With DD-PBE0, we obtain for interstitial H in amorphous In-Al-Zn oxide (In:Al:Zn = 3:1:2) (154-atom sample no. 3, Fermi level at the conduction band minimum, against ½H2) (remark: a learned potential made the glass; the activation energy is too high, to judge by measurements on In-Ga-Zn oxides) a ΔE$_{f}$(min) + ΔE$_{m}$(long-range) for charge state +1 of 0.70 eV.